First-principles data

MoFe2Al (Fm-3m) by GGA-PBEsol => crystallographic density Dx 8.065 g/cm^3, mean nearest-neighbour distance 2.503 angstrom, a-axis lattice constant 5.781 angstrom, mean distance between the molybdenum site and the 8 closest atoms 2.503 angstrom
sodium gallium aluminum oxide Na2GaAlO4 (Pc) by GGA-PBEsol => crystallographic density Dx 3.348 g/cm^3, mean nearest-neighbour distance 1.922 angstrom, a-axis lattice constant 5.272 angstrom, unit cell dimension b 7.108 angstrom, unit-cell parameter c 5.471 angstrom, interaxial angle β in the conventional cell 90.08 deg
strontium lanthanum copper oxide SrLaCuO4 (I4mm) by LDA => crystallographic density Dx 6.745 g/cm^3, mean nearest-neighbour distance 2.067 angstrom, a-axis lattice constant 3.783 angstrom, unit-cell parameter c 12.18 angstrom, mean distance between the lanthanum site and the 9 closest atoms 2.569 angstrom
Si3C (P21/m) by r²SCAN => crystallographic density Dx 2.588 g/cm^3, mean nearest-neighbour distance 2.017 angstrom, a-axis lattice constant 5.779 angstrom, unit cell dimension b 3.576 angstrom, unit-cell parameter c 5.979 angstrom, interaxial angle β in the conventional cell 90.86 deg
barium hafnium sulfide BaHfS3 (P3m1) by GGA-PBEsol => crystallographic density Dx 5.601 g/cm^3, mean nearest-neighbour distance 2.646 angstrom, a-axis lattice constant 4.441 angstrom, unit-cell parameter c 7.152 angstrom, mean distance between the barium site and the 8 closest atoms 3.208 angstrom
Mn2NiAuPb2 (R3m) by GGA-PBE => crystallographic density Dx 10.36 g/cm^3, mean nearest-neighbour distance 2.620 angstrom, a-axis lattice constant 4.418 angstrom, unit-cell parameter c 22.19 angstrom, average first-shell bond length around the Pb site 2.873 angstrom
TiMo2ReS8 (P-6m2) by rev-vdW-DF2 => crystallographic density Dx 5.232 g/cm^3, mean nearest-neighbour distance 2.412 angstrom, a-axis lattice constant 3.218 angstrom, unit-cell parameter c 24.16 angstrom, mean distance between the sulfur site and the 3 closest atoms 2.412 angstrom
InBN2 (P-6m2) by rev-vdW-DF2 => crystallographic density Dx 5.278 g/cm^3, mean nearest-neighbour distance 1.895 angstrom, a-axis lattice constant 3.282 angstrom, mean distance between the indium site and the 3 closest atoms 1.895 angstrom
Zr3VN4 (Pm-3m), -0.5% biaxial strain in the (001) plane by GGA-PBE => crystallographic density Dx 6.896 g/cm^3, mean nearest-neighbour distance 2.249 angstrom, shortest V nearest-neighbour distance 2.249 angstrom, distance from vanadium to the furthest atom in its first coordination sphere 2.265 angstrom, out-of-plane strain normal to (001) 0.199 %
cadmium cobalt sulfide Cd3CoS4 (Amm2) by GGA-PBE => crystallographic density Dx 4.528 g/cm^3, mean nearest-neighbour distance 2.427 angstrom, a-axis lattice constant 4.067 angstrom, unit cell dimension b 8.172 angstrom, unit-cell parameter c 11.57 angstrom, mean distance between the cobalt site and the 4 closest atoms 2.353 angstrom
zinc tin nitride ZnSnN2 (P3m1) by r²SCAN => crystallographic density Dx 6.461 g/cm^3, mean nearest-neighbour distance 2.044 angstrom, a-axis lattice constant 3.391 angstrom, unit-cell parameter c 5.473 angstrom, minimum pair distance r_min around Sn sites 2.020 angstrom
intermetallic FeCoMn (P3m1) by GGA-PBEsol (remark: doubtful) => crystallographic density Dx 9.345 g/cm^3, mean nearest-neighbour distance 2.402 angstrom, a-axis lattice constant 2.420 angstrom, unit-cell parameter c 5.948 angstrom, mean distance between the manganese site and the 12 closest atoms 2.416 angstrom
calcium silicide CaSi2 (Pnma) by GGA-PBEsol => crystallographic density Dx 2.473 g/cm^3, mean nearest-neighbour distance 2.612 angstrom, a-axis lattice constant 8.129 angstrom, unit cell dimension b 6.061 angstrom, unit-cell parameter c 10.49 angstrom, average first-shell bond length around the Ca site 3.135 angstrom [observed: CaSi2 (C12, R-3m): density = 2.5 g/cm³]
intermetallic HfFeCo3Ni3 (P4mm) by GGA-PBE => crystallographic density Dx 10.04 g/cm^3, mean nearest-neighbour distance 2.509 angstrom, a-axis lattice constant 3.664 angstrom, unit-cell parameter c 7.239 angstrom, mean distance between the hafnium site and the 12 closest atoms 2.638 angstrom
purple plague (AuAl2) (Fm-3m), -0.75% uniaxial strain along [001] by GGA-PBEsol => crystallographic density Dx 7.728 g/cm^3, mean nearest-neighbour distance 2.597 angstrom, shortest Au nearest-neighbour distance 2.597 angstrom, distance from gold to the furthest atom in its first coordination sphere 2.597 angstrom, strain averaged over the two transverse directions 0.290 % [observed: unstrained AuAl2 (fcc, Fm-3m): density = 7.71 g/cm³ (X-ray density from lattice constant)]
GeTiO3 (Pm-3m) by GGA-PBE => crystallographic density Dx 4.789 g/cm^3, mean nearest-neighbour distance 2.101 angstrom, a-axis lattice constant 3.880 angstrom, mean distance between the germanium site and the 12 closest atoms 2.744 angstrom